Formula, Symmetry, Method, Energy relative to the P2/c ordering [meV/atom]
indium niobate (InNbO4), Cc, r2SCAN+rVV10, 63.33